Computed values

compound & symmetry & case & theory & m$_e$* [m₀] \\
\hline
HgAlGaS$_4$ & I$\bar{4}$ & superlattice with 1/1 periodicity & r²SCAN+D3(BJ) & 0.24 \\
GaBiSb2Se6 & P1 & 1 + 1 superlattice & DFT-PBE & 0.54 \\
Sb2STeI2 & Pmn21 & - & PBE+D3(BJ) & 0.28 \\
ordered Sc$_{0.5}$In$_{0.5}$N & P3m1 & superlattice with 1/1 periodicity & DFT-r2SCAN & 0.22 \\